Relaxed structures from a DFT study of Ti(CH3CH(CH3)O)4 adsorbed on Si/Ti-terminated Ti5Si3(0001)

They can include metastable forms and reference structures, such as a clean host or a free molecule. Learned potentials proposed many of the starting structures, and made any amorphous part.

A slab (C12H28O4Si36Ti55, net moment 2.1 μB), relaxed in rev-vdW-DF2 with the first 48 atoms held:
135
Lattice="12.894 0 0 -6.447 11.1665 0 0 0 27.5" pbc="T T F"
Si 6.447 0.807 6
Si 2.525 1.458 6
Si 10.369 1.458 6
Ti 0 1.858 6
Ti 4.838 2.793 6
Ti 8.056 2.793 6
Si 0 4.529 6
Si 3.922 5.18 6
Si 8.972 5.18 6
Ti 6.447 5.58 6
Ti -1.609 6.515 6
Ti 1.609 6.515 6
Si 6.447 8.251 6
Si -2.525 8.902 6
Si 2.525 8.902 6
Ti 0 9.303 6
Ti -4.838 10.237 6
Ti 4.838 10.237 6
Ti 4.298 0 7.276
Ti 8.596 0 7.276
Ti -2.149 3.722 7.276
Ti 2.149 3.722 7.276
Ti -4.298 7.444 7.276
Ti 4.298 7.444 7.276
Ti 1.609 0.929 8.552
Ti 11.285 0.929 8.552
Ti 6.447 1.864 8.552
Si 3.922 2.264 8.552
Si 8.972 2.264 8.552
Si 0 2.915 8.552
Ti 4.838 4.651 8.552
Ti 8.056 4.651 8.552
Ti 0 5.586 8.552
Si -2.525 5.987 8.552
Si 2.525 5.987 8.552
Si 6.447 6.637 8.552
Ti -1.609 8.373 8.552
Ti 1.609 8.373 8.552
Ti 6.447 9.308 8.552
Si -3.922 9.709 8.552
Si 3.922 9.709 8.552
Si 0 10.36 8.552
Ti 4.298 0 9.829
Ti 8.596 0 9.829
Ti -2.149 3.722 9.829
Ti 2.149 3.722 9.829
Ti -4.298 7.444 9.829
Ti 4.298 7.444 9.829
Ti -1.582 6.531 11.034
Ti 1.584 6.53 11.04
Ti 4.873 10.261 11.048
Si 6.446 0.767 11.114
Si 2.545 1.471 11.065
Si 10.346 1.47 11.065
Ti -0.001 1.817 11.059
Ti 4.863 2.812 11.095
Ti 8.03 2.812 11.094
Si 3.88 5.205 11.12
Si 9.016 5.205 11.121
Ti 6.448 5.554 11.101
Si 6.447 8.234 11.056
Ti 0.001 9.278 11.053
Ti -4.873 10.262 11.05
Si 0 4.492 11.171
Si -2.559 8.923 11.18
Si 2.559 8.921 11.179
Ti 8.623 0.049 12.53
Ti 4.267 0.055 12.532
Ti 2.166 3.666 12.53
Ti 10.726 3.659 12.53
Ti 4.374 7.454 12.525
Ti 8.522 7.456 12.522
Ti 11.268 0.937 13.45
Ti 6.447 9.307 13.437
Ti 1.625 0.94 13.452
Ti 6.445 1.865 13.486
Ti 8.051 4.649 13.485
Ti 4.841 4.654 13.489
Si -2.554 5.965 13.488
Si 2.558 5.976 13.502
Si -0.003 2.867 13.6
Si -3.959 9.74 13.576
Si 3.958 9.734 13.571
Si -0.007 10.384 13.55
Si 3.964 2.295 13.75
Si 8.925 2.29 13.748
Ti 0.008 5.647 13.675
Ti -1.552 8.329 13.692
Ti 1.553 8.351 13.687
Si 6.45 6.591 13.769
O 0.073 5.632 15.74
O -1.766 8.237 15.695
O 1.705 8.33 15.72
H -3.805 8.36 15.697
H 0.559 3.649 15.868
H 3.579 9.123 15.88
Ti -0.007 7.511 16.123
H 2.013 10.967 16.109
H -3.197 6.116 16.475
C -3.014 8.266 16.46
C 0.37 4.469 16.583
C 2.717 8.977 16.556
H -1.713 3.93 16.743
H 2.473 4.93 16.681
H -2.885 10.404 16.698
C 2.211 10.339 16.991
C -3.244 6.954 17.188
H 3.551 7.113 17.259
C -3.03 9.512 17.325
C -0.854 4.118 17.405
C 1.644 4.705 17.37
H 8.643 6.96 17.632
H 1.286 10.249 17.576
H 2.97 10.843 17.61
C 3.171 8.057 17.674
H -4.004 9.599 17.83
H 1.905 3.791 17.926
O -0.101 7.666 17.949
H -0.659 3.202 17.984
H -2.511 6.782 17.986
H -1.113 4.925 18.104
H 1.533 5.529 18.085
H -2.241 9.485 18.089
H 3.993 8.543 18.223
H 2.36 7.839 18.379
H -0.37 10.058 19.133
C -0.406 7.886 19.323
H -1.508 7.833 19.424
C 0.045 9.271 19.778
H 1.141 9.352 19.764
H -0.143 5.795 19.886
H 1.301 6.811 20.143
C 0.202 6.79 20.195
H -0.3 9.453 20.806
H -0.093 6.945 21.244

A slab (C12H28O4Si36Ti55, net moment 2 μB), relaxed in rev-vdW-DF2 with the first 48 atoms held:
135
Lattice="12.894 0 0 -6.447 11.1665 0 0 0 27.5" pbc="T T F"
Si 6.447 0.807 6
Si 2.525 1.458 6
Si 10.369 1.458 6
Ti 0 1.858 6
Ti 4.838 2.793 6
Ti 8.056 2.793 6
Si 0 4.529 6
Si 3.922 5.18 6
Si 8.972 5.18 6
Ti 6.447 5.58 6
Ti -1.609 6.515 6
Ti 1.609 6.515 6
Si 6.447 8.251 6
Si -2.525 8.902 6
Si 2.525 8.902 6
Ti 0 9.303 6
Ti -4.838 10.237 6
Ti 4.838 10.237 6
Ti 4.298 0 7.276
Ti 8.596 0 7.276
Ti -2.149 3.722 7.276
Ti 2.149 3.722 7.276
Ti -4.298 7.444 7.276
Ti 4.298 7.444 7.276
Ti 1.609 0.929 8.552
Ti 11.285 0.929 8.552
Ti 6.447 1.864 8.552
Si 3.922 2.264 8.552
Si 8.972 2.264 8.552
Si 0 2.915 8.552
Ti 4.838 4.651 8.552
Ti 8.056 4.651 8.552
Ti 0 5.586 8.552
Si -2.525 5.987 8.552
Si 2.525 5.987 8.552
Si 6.447 6.637 8.552
Ti -1.609 8.373 8.552
Ti 1.609 8.373 8.552
Ti 6.447 9.308 8.552
Si -3.922 9.709 8.552
Si 3.922 9.709 8.552
Si 0 10.36 8.552
Ti 4.298 0 9.829
Ti 8.596 0 9.829
Ti -2.149 3.722 9.829
Ti 2.149 3.722 9.829
Ti -4.298 7.444 9.829
Ti 4.298 7.444 9.829
Ti -1.583 6.531 11.026
Ti 1.583 6.533 11.044
Ti -4.872 10.264 11.049
Ti 4.874 10.261 11.043
Si 6.447 0.77 11.109
Si 2.549 1.473 11.07
Si 10.347 1.469 11.063
Ti 0.001 1.818 11.064
Ti 4.864 2.814 11.094
Ti 8.031 2.813 11.095
Si 3.88 5.206 11.118
Si 9.018 5.205 11.123
Ti 6.449 5.554 11.102
Si 6.449 8.236 11.051
Ti 0.003 9.28 11.063
Si 0 4.493 11.163
Si -2.558 8.922 11.175
Si 2.562 8.923 11.198
Ti 4.278 0.049 12.533
Ti 8.617 0.058 12.53
Ti 2.16 3.675 12.532
Ti 10.73 3.653 12.53
Ti 4.383 7.448 12.52
Ti 8.519 7.458 12.518
Ti 11.269 0.936 13.449
Ti 6.449 9.314 13.428
Ti 1.63 0.94 13.455
Ti 6.446 1.859 13.488
Ti 4.844 4.654 13.484
Ti 8.055 4.65 13.486
Si -2.552 5.963 13.473
Si 2.557 5.986 13.505
Si -0.002 2.864 13.616
Si -3.957 9.741 13.574
Si 3.953 9.732 13.555
Si -0.001 10.375 13.576
Si 3.964 2.295 13.738
Ti 0.01 5.635 13.662
Ti -1.558 8.329 13.676
Ti 1.59 8.368 13.749
Si 8.925 2.292 13.753
Si 6.453 6.589 13.771
H -3.884 8.098 15.623
O 0.055 5.609 15.732
O -1.843 8.211 15.666
O 1.668 8.296 15.791
H 0.685 3.67 15.923
H 4.458 8.46 15.895
H 3.034 10.682 16.009
Ti -0.077 7.489 16.079
C -3.103 8.099 16.403
H 2.564 5.128 16.514
H -3.017 5.938 16.46
C 0.499 4.517 16.605
H -3.179 10.241 16.656
H 3.847 7.026 16.75
C 3.915 8.122 16.789
C 2.538 8.756 16.884
C 2.558 10.275 16.913
H -1.529 3.879 16.989
H 1.537 10.681 16.97
C -3.198 6.779 17.149
C 1.808 4.887 17.277
C -3.28 9.333 17.268
C -0.624 4.146 17.555
H 8.677 6.667 17.551
H 4.498 8.405 17.68
H -4.287 9.328 17.713
H 2.051 8.385 17.798
H 3.124 10.622 17.792
H 2.178 4.03 17.862
O -0.156 7.705 17.896
H 1.685 5.744 17.956
H -2.485 6.719 17.982
H -2.541 9.366 18.08
H -0.323 3.274 18.155
H -0.859 4.976 18.236
H -0.552 10.199 18.677
C -0.368 8.105 19.242
H 1.044 9.758 19.335
C -0.038 9.584 19.428
H -1.444 7.954 19.462
H 1.521 7.336 19.991
H 0.182 6.158 20.05
C 0.443 7.217 20.183
H -0.355 9.919 20.427
H 0.247 7.494 21.23

A slab (C12H28O4Si36Ti55, net moment 0.9 μB), relaxed in rev-vdW-DF2 with the first 48 atoms held:
135
Lattice="12.894 0 0 -6.447 11.1665 0 0 0 27.5" pbc="T T F"
Si 6.447 0.807 6
Si 2.525 1.458 6
Si 10.369 1.458 6
Ti 0 1.858 6
Ti 4.838 2.793 6
Ti 8.056 2.793 6
Si 0 4.529 6
Si 3.922 5.18 6
Si 8.972 5.18 6
Ti 6.447 5.58 6
Ti -1.609 6.515 6
Ti 1.609 6.515 6
Si 6.447 8.251 6
Si -2.525 8.902 6
Si 2.525 8.902 6
Ti 0 9.303 6
Ti -4.838 10.237 6
Ti 4.838 10.237 6
Ti 4.298 0 7.276
Ti 8.596 0 7.276
Ti -2.149 3.722 7.276
Ti 2.149 3.722 7.276
Ti -4.298 7.444 7.276
Ti 4.298 7.444 7.276
Ti 1.609 0.929 8.552
Ti 11.285 0.929 8.552
Ti 6.447 1.864 8.552
Si 3.922 2.264 8.552
Si 8.972 2.264 8.552
Si 0 2.915 8.552
Ti 4.838 4.651 8.552
Ti 8.056 4.651 8.552
Ti 0 5.586 8.552
Si -2.525 5.987 8.552
Si 2.525 5.987 8.552
Si 6.447 6.637 8.552
Ti -1.609 8.373 8.552
Ti 1.609 8.373 8.552
Ti 6.447 9.308 8.552
Si -3.922 9.709 8.552
Si 3.922 9.709 8.552
Si 0 10.36 8.552
Ti 4.298 0 9.829
Ti 8.596 0 9.829
Ti -2.149 3.722 9.829
Ti 2.149 3.722 9.829
Ti -4.298 7.444 9.829
Ti 4.298 7.444 9.829
Ti -4.857 10.26 11.02
Ti 4.923 10.285 10.986
Si 6.44 0.776 11.072
Si 2.549 1.481 11.106
Si 10.35 1.49 11.148
Ti 0.005 1.844 11.086
Ti 4.86 2.811 11.079
Ti 8.019 2.808 11.061
Si -0.005 4.501 11.092
Si 3.881 5.192 11.09
Si 8.993 5.186 11.071
Ti 6.44 5.544 11.089
Ti -1.6 6.531 11.072
Ti 1.573 6.538 11.095
Si 6.463 8.219 11.12
Si -2.572 8.929 11.114
Ti -0.002 9.266 11.068
Si 2.579 8.931 11.221
Ti 4.323 0.036 12.519
Ti 8.557 0.071 12.495
Ti -2.157 3.741 12.546
Ti 4.346 7.368 12.528
Ti 8.591 7.38 12.519
Ti 2.121 3.729 12.56
Si 3.996 9.733 13.266
Ti 6.422 1.879 13.443
Ti -1.51 8.337 13.42
Ti 1.631 0.905 13.497
Ti 4.814 4.668 13.482
Ti 8.076 4.685 13.459
Ti 0.001 5.631 13.455
Si -3.878 9.673 13.468
Si 8.891 2.335 13.631
Ti 6.478 9.295 13.647
Si 0.001 10.351 13.623
Si 3.931 2.293 13.685
Si -0.028 2.86 13.673
Si -2.483 6.016 13.706
Si 2.489 6.036 13.672
Si 6.462 6.587 13.701
Ti 11.121 0.963 13.759
Ti 1.789 8.536 13.89
O 6.311 9.71 15.54
H 2.324 0.057 15.645
O 10.768 0.526 15.739
Ti 4.213 9.735 15.742
O 2.252 9.047 15.777
H 0.739 0.953 15.865
H -4.043 8.791 16.061
H 10.381 2.483 16.223
C 1.452 0.232 16.311
H 8.291 1.123 16.4
H 0.505 6.943 16.351
H -0.519 9.189 16.353
C -5.697 10.076 16.628
H 4.359 6.348 16.655
C 10.385 1.512 16.751
C -4.704 8.963 16.925
H 0.387 10.62 16.89
H 2.144 6.658 16.986
C 1.511 8.749 17.001
H 6.04 6.695 17.104
C 1.233 7.256 17.12
H 7.674 8.02 17.148
C 0.22 9.553 17.084
H 1.854 0.7 17.223
C 8.986 1.202 17.248
O 4.467 8.912 17.368
H -0.49 1.823 17.492
C 5.025 6.561 17.506
H 6.544 10.22 17.505
H 8.978 0.258 17.817
H 2.176 9.063 17.823
H -4.083 9.239 17.793
C 11.412 1.546 17.87
H 8.632 2.006 17.912
H 0.803 7.035 18.11
H -0.208 9.441 18.093
H 5.026 5.686 18.175
C 4.559 7.808 18.253
H 11.472 0.567 18.371
H 11.111 2.295 18.618
H 3.543 7.612 18.651
H 6.495 8.321 19.111
C 5.457 8.162 19.436
H 5.098 9.079 19.927
H 5.448 7.348 20.177

A slab (C12H28O4Si36Ti55, net moment 1.7 μB), relaxed in rev-vdW-DF2 with the first 48 atoms held:
135
Lattice="12.894 0 0 -6.447 11.1665 0 0 0 27.5" pbc="T T F"
Si 6.447 0.807 6
Si 2.525 1.458 6
Si 10.369 1.458 6
Ti 0 1.858 6
Ti 4.838 2.793 6
Ti 8.056 2.793 6
Si 0 4.529 6
Si 3.922 5.18 6
Si 8.972 5.18 6
Ti 6.447 5.58 6
Ti -1.609 6.515 6
Ti 1.609 6.515 6
Si 6.447 8.251 6
Si -2.525 8.902 6
Si 2.525 8.902 6
Ti 0 9.303 6
Ti -4.838 10.237 6
Ti 4.838 10.237 6
Ti 4.298 0 7.276
Ti 8.596 0 7.276
Ti -2.149 3.722 7.276
Ti 2.149 3.722 7.276
Ti -4.298 7.444 7.276
Ti 4.298 7.444 7.276
Ti 1.609 0.929 8.552
Ti 11.285 0.929 8.552
Ti 6.447 1.864 8.552
Si 3.922 2.264 8.552
Si 8.972 2.264 8.552
Si 0 2.915 8.552
Ti 4.838 4.651 8.552
Ti 8.056 4.651 8.552
Ti 0 5.586 8.552
Si -2.525 5.987 8.552
Si 2.525 5.987 8.552
Si 6.447 6.637 8.552
Ti -1.609 8.373 8.552
Ti 1.609 8.373 8.552
Ti 6.447 9.308 8.552
Si -3.922 9.709 8.552
Si 3.922 9.709 8.552
Si 0 10.36 8.552
Ti 4.298 0 9.829
Ti 8.596 0 9.829
Ti -2.149 3.722 9.829
Ti 2.149 3.722 9.829
Ti -4.298 7.444 9.829
Ti 4.298 7.444 9.829
Ti -0.001 1.827 11.04
Ti 8.016 2.813 11.048
Ti -4.864 10.252 11.033
Si 6.448 0.781 11.065
Ti 4.873 2.812 11.06
Si -0.001 4.479 11.12
Si 3.899 5.191 11.065
Si 8.986 5.189 11.056
Ti 6.443 5.539 11.052
Ti -1.587 6.53 11.102
Ti 1.58 6.528 11.095
Si -2.569 8.928 11.121
Si 2.56 8.921 11.113
Ti -0.003 9.27 11.095
Ti 4.858 10.252 11.053
Si 2.557 1.476 11.171
Si 10.334 1.479 11.179
Si 6.446 8.213 11.179
Ti 4.363 0.015 12.531
Ti 2.188 3.764 12.53
Ti 10.698 3.785 12.526
Ti 4.267 7.388 12.531
Ti 8.622 7.374 12.522
Ti 2.092 11.164 12.53
Ti 8.057 4.653 13.438
Ti 6.447 1.844 13.451
Si -0.01 2.947 13.501
Ti 4.822 4.658 13.451
Ti -0.004 5.586 13.488
Ti -1.608 8.371 13.486
Ti 1.611 8.37 13.485
Si -3.889 9.695 13.486
Si 3.905 9.689 13.548
Si 3.965 2.285 13.602
Si 8.932 2.283 13.57
Si 6.438 6.59 13.579
Ti 1.55 0.905 13.674
Ti 11.327 0.892 13.687
Ti 6.459 9.38 13.691
Si 0.001 10.305 13.749
Si -2.485 6.014 13.77
Si 2.476 6.007 13.75
O 1.523 0.974 15.74
O 11.262 1.023 15.723
H 7.612 7.437 15.685
O 6.65 9.241 15.695
H 9.587 2.18 15.892
H 2.951 2.434 15.862
H 2.41 11.043 16.1
Ti 6.387 11.124 16.122
C 7.287 8.16 16.452
H -3.68 9.132 16.451
C 10.172 1.523 16.562
C 2.35 1.848 16.579
H 0.845 3.389 16.656
H 5.397 7.155 16.712
H 3.904 0.362 16.761
C 9.291 0.364 16.985
C -4.362 8.65 17.169
H -1.591 3.217 17.281
C 6.243 7.495 17.329
C 3.287 0.998 17.414
C 1.474 2.813 17.354
H 8.465 0.729 17.616
H -3.834 7.787 17.604
H 3.415 10.785 17.555
C 10.707 2.387 17.688
H 6.682 6.616 17.826
H 2.109 3.524 17.904
O 6.303 10.965 17.948
H 3.958 1.651 17.994
H -4.591 9.36 17.973
H 2.732 0.357 18.113
H 0.831 2.29 18.073
H 5.866 8.18 18.1
H 9.858 2.817 18.242
H 11.325 1.811 18.387
H 4.407 9.484 19.138
C 6.277 10.591 19.323
H 6.898 9.679 19.423
C 4.861 10.251 19.78
H 4.218 11.142 19.765
H 1.476 0.742 19.883
H -0.145 1.441 20.144
C 0.448 0.515 20.194
H 4.888 9.863 20.81
H 0.472 0.182 21.242
